Simulation summary

Formula	Space group	Case	Functional	Remark	Surface formation energy [J/m2]
Y2Sc3N5	C2/m	(100) surface, 9.5 Å film	PBEsol	-	2.84
(100)-oriented SnPb$_{2}$Se$_{3}$ surface	I4/mmm	4.3 Å film	r2SCAN+rVV10	doubtful: it includes the strain energy of another functional's geometry	0.31
(001)-oriented rock-salt ScN surface	Fm$\bar{3}$m	13.6 Å film	PBE	-	1.18
(100)-oriented Zn$_{2}$Mg$_{3}$O$_{5}$ surface	C2/m	17.3 Å film	rigid-ion Morse (force field)	-	2.78
(001)-oriented rock-salt PbSe surface	Fm$\bar{3}$m	9.3 Å film	PBE	doubtful: it includes the strain energy of another functional's geometry	0.20
(001)-oriented GaScO$_{3}$ surface	C2/m	11.7 Å film	SevenNet-l3i5 (machine-learned potential)	-	1.38
trigonal Te	P3121	(0001) surface, 6.0 Å film	PBE+SOC	doubtful: it includes the strain energy of another functional's geometry	0.23
(001)-oriented GeSiO$_{4}$ surface	C2	19.0 Å film	PBE	doubtful: it includes the strain energy of another functional's geometry	1.23
(0001)-oriented D019 Co$_{3}$Nb surface	-	8.3 Å film	PBEsol	doubtful: it includes the strain energy of another functional's geometry	2.99
(111)-oriented Li$_{2}$O surface	Fm$\bar{3}$m	21.4 Å film	PET-MAD-S 1.6+D3(BJ) (machine-learned potential)	-	1.01
(010)-oriented M'-TaYO$_{4}$ surface	P2/c	11.1 Å film	PBE	-	0.58
(11$\bar{2}$0)-oriented Ba$_{2}$PCl surface	R$\bar{3}$m	9.2 Å film	r2SCAN	-	0.62
(100)-oriented Cu$_{2}$NiCo$_{3}$ surface	C2/m	4.1 Å film	EAM (force field)	-	1.77
(010)-oriented WNb$_{3}$Si$_{8}$ surface	Immm	8.1 Å film	PBE	-	1.90
(100)-oriented BVS$_{4}$ surface	I$\bar{4}$	10.1 Å film	PBEsol	-	0.27
(110)-oriented chalcopyrite AlCuS$_{2}$ surface	-	9.4 Å film	r2SCAN	doubtful: it includes the strain energy of another functional's geometry	0.63